Q: What does DD-r²SCAN give for a F(i)-Li(Zn) pair in monoclinic ZnGaInO4 (space group P2/m) (with its cations ordered, net spin 4 μB at charge +2 and 3 μB at charge +1) (remark: the same atoms are lower as another defect; such values missed their lab check)?
A: The effective phonon energy ħΩ in charge state +2, along the +2/+1 configuration coordinate is 24 meV, the reorganization energy in charge state +1, from the optimized geometry of charge state +2 is 1.49 eV, the Huang–Rhys factor S for relaxation in charge state +1 from the geometry of charge state +2 is 44, the effective phonon energy ħΩ in charge state +1, along the +2/+1 configuration coordinate is 30 meV and the full width at half maximum of the emission band at 0 K for electron capture at charge +2 is 0.53 eV.

Q: What does DFT (r2SCAN) give for Li on Ga's site next to Sc on Ga's site in wurtzite GaN (space group P63mc) (net spin 2 μB at charge 0 and 1 μB at charge -1) (remark: the spin is unsure; such values missed their lab check)?
A: The effective phonon energy ħΩ in charge state 0, along the 0/-1 configuration coordinate is 25 meV, the reorganization energy in charge state -1, from the optimized geometry of charge state 0 is 0.30 eV, the Huang–Rhys factor S for relaxation in charge state -1 from the geometry of charge state 0 is 5.5, the effective phonon energy ħΩ in charge state -1, along the 0/-1 configuration coordinate is 40 meV and the full width at half maximum of the emission band at 0 K for electron capture at charge 0 is 0.31 eV.

Task: estimate the hybrid DFT (HSE06) result for Zn on Ga's site next to a vacancy of As in zinc-blende GaAs (space group F-43m) (net spin 1 μB at charge +1 and 0 μB at charge 0, in a metastable form at charge 0) (remark: one charge is never the lowest (negative U); one vibration describes it poorly; such values missed their lab check).
Answer: effective phonon energy ħΩ in charge state +1, along the +1/0 configuration coordinate 9 meV, Huang–Rhys factor S for relaxation in charge state 0 from the geometry of charge state +1 58, effective phonon energy ħΩ in charge state 0, along the +1/0 configuration coordinate 13 meV and full width at half maximum of the emission band at 0 K for electron capture at charge +1 0.14 eV